Compound; Symmetry; Functional; Volume [Å³ per atom]
La2Mg4PdCu; Amm2, No. 38; r2SCAN; 24